Within WC, a (010) film of LaYO3 (about 8 Å thick (on the ordered crystal's own axes), with Sc for the outermost La) is found to have a conduction band minimum below the vacuum level of 1.70 eV.

A 2D sheet of germanium monophosphide (GeP) was studied in DFT-PBE, where its conduction band minimum below the vacuum level equals 4.06 eV.

Within DFT-PBE, the (110) surface of zinc-blende BP in F-43m (16.0 Å film) is found to have a conduction band minimum below the vacuum level of 5.10 eV.

When the (110) surface of InSb (F-43m) is measured, the electron affinity is 4.59 eV (single crystal, (110) face, photoelectric threshold minus gap). The (110) face of indium monoantimonide (InSb) (4.6-Å-thick slab) was studied in DFT (LDA), where its conduction band minimum below the vacuum level equals 3.96 eV.

Within DFT-PBEsol, the (010) face of Cd₂HgSTe₂ in Imm2 (8.9-Å-thick slab) is found to have a conduction band minimum below the vacuum level of 4.24 eV.

Within DFT-PBEsol, a (11-20) slab of CaPbTe₂ (thickness ≈ 9 Å, indexed as {110} in the underlying cubic cell, S substituted for the outermost Te) is found to have a conduction band minimum below the vacuum level of 3.12 eV.

Within DFT-PBEsol, the (10-10) face of hexagonal diamond elemental tin (slab thickness 8.0 Å, H-passivated) is found to have a conduction band minimum below the vacuum level of 3.94 eV.

As measured, the (110) surface of InP (F-43m) has an electron affinity of 4.38 eV (single crystal, (110) face, photoelectric threshold minus gap). Within DFT-PBEsol, the (110) face of indium monophosphide (InP) (4.2-Å-thick slab) is found to have a conduction band minimum below the vacuum level of 3.65 eV.